compound & space group & case & method & remark & result & measured \\
\hline
tetragonal Cu1 Hg2 Pd1 Tm4 & #123 & - & a learned potential, at 300 K with vibrations, on a structure that the potential relaxed and DFT didn't & - & volume at 300 K from a machine-learned potential including vibrational effects 22.16 A^3/atom & - \\
trigonal C2 Mg3 N6 V6 & #162 & - & DFT-r2SCAN & - & mass density 4.98 g/cc; energy above the lowest-energy combination of other phases 41 meV/atom; atomisation energy per atom 5.55 eV per atom; N(E$_F$) 0.34 per eV per atom & - \\
cubic F6 Ga1 Rb2 Sc1 & #225 & - & r²SCAN+rVV10 & - & ΔE$_f$ -3.27 eV per atom & - \\
monoclinic Ca2 P2 S6 & #14 & - & DFT-r2SCAN & - & net magnetization 0.00 Bohr magnetons per atom & - \\
trigonal Ga1 In3 Te4 & #156 & - & HSE06+D3 & - & net magnetization 0.00 Bohr magnetons per atom & - \\
AcBO3 & P21/m & temperature: 300 & Boltzmann equation in PET-MAD, on a structure that the potential relaxed and DFT didn't & - & average κ$_L$ at 300 K (MLIP, BTE) 2.48 W m-1 K-1; lattice thermal conductivity along the most conductive direction at 300 K from the Boltzmann transport equation with a machine-learned potential 3.22 W m-1 K-1; phonon thermal conductivity κ$_{ph}$ in the direction where it is lowest, from the Boltzmann equation with an ML potential at 300 K 1.82 W m-1 K-1; lattice thermal conductivity anisotropy ratio κ$_{max}$/κ$_{min}$ at 300 K (BTE, machine-learned potential) 1.77; average lattice thermal conductivity without isotope scattering at 300 K from the Boltzmann transport equation with a machine-learned interatomic potential 2.49 W m-1 K-1; MLIP-predicted mean relative line width of the phonon modes at 300 K from the Peierls-Boltzmann equation 4.3 % & - \\
SrAl6Si4 & R-3c & wavelength: 350, thickness: 10 & PBEsol, for the best-conducting or the mean polarisation & - & lowest plasmon excitation energy (polarization-averaged or polarized along the best-conducting direction) 14.83 eV & - \\
rhombohedral S5 Sc4 Tb1 & #166 & - & DFT-r2SCAN & 4f moments left out & net magnetization 0.00 Bohr magnetons per atom & - \\
Rb2Cd3InAs4 & Cm & - & r²SCAN+rVV10 & - & mass density 5.36 g/cc; energy above the lowest-energy combination of other phases 24 meV/atom; atomisation energy per atom 2.47 eV per atom; N(E$_F$) 0.30 per eV per atom & - \\
IrSbSe & Pca21 & - & DFT-r2SCAN & - & calculated VBM–CBM gap 1.12 eV & - \\
Cl2OF4 & C2 & - & vdW-DF3-opt2 & - & net magnetization 0.00 Bohr magnetons per atom & - \\
rhombohedral Ge2 Li5 & #166 & - & linear response in PBEsol & - & λ$_{ep}$ 0.26 & - \\
Ba2NdAlO5 & P21 & - & DFT-r2SCAN & - & high-frequency dielectric constant 3.70; lowest optical phonon frequency at Γ 48 1/cm; maximum zone-center phonon frequency with LO-TO splitting 797 1/cm; mean polar phonon frequency 103 1/cm & - \\
cubic Al2 Li1 Ni1 & #225 & - & DFT-r2SCAN & - & lowest principal value of ρ$_e$-ph at 300 K from the r2SCAN functional 4.93 micro-ohm cm; resistivity ratio of the least conductive to the most conductive direction at the r2SCAN level 1; electron-phonon resistivity at 77 K in the Ziman approximation 0.43 micro-ohm cm; r2SCAN phonon-limited TCR at 300 K 0.41 % per K; r2SCAN Drude scattering time τ at 300 K 20.6 fs; intraband plasma energy at the r2SCAN level 6.94 eV & - \\
cubic H8 Rh3 & #221 & - & anisotropic Eliashberg theory in r²SCAN & - & superconducting transition temperature from anisotropic Eliashberg theory with the r2SCAN functional 18.3 K & - \\
Sr2GaGeP & P21/m & - & r²SCAN+rVV10 & - & net magnetization 0.00 Bohr magnetons per atom & - \\
NaCa2AgSb2 & Pmc21 & - & DFT-HSE06 & - & calculated VBM–CBM gap 0.89 eV & - \\
orthorhombic C1 Er1 Re2 Si1 & #63 & - & DFT-r2SCAN & - & ΔE$_f$ -0.54 eV per atom & - \\
orthorhombic Hg2 O3 Te1 & #28 & - & r²SCAN+rVV10 & - & net magnetization 0.00 Bohr magnetons per atom & - \\
CaAgVO4 & Cmcm & - & DFT-r2SCAN & - & net magnetization 0.00 Bohr magnetons per atom & - \\
Ti$_2$CS MAX phase & - & - & phonons alone in PBEsol, at 300 K & - & electron mean free path λ (300 K) 20.6 nm & - \\
hexagonal Ag1 Br1 & #194 & - & DFT-r2SCAN & - & ΔE$_f$ -0.40 eV per atom & Ag1 Br1 (bromargyrite, Fm-3m): formation enthalpy = -100.4 kJ/mol (298 K) \\
cubic K$_2$PdBr$_6$ & - & - & rev-vdW-DF2 & - & mass density 4.13 g/cc; energy above the lowest-energy combination of other phases -54 meV/atom & - \\
rhombohedral Ni12 P7 Zn2 & #148 & - & r²SCAN, from the optical spectrum & - & plasma frequency of the Drude term 4.31 eV & - \\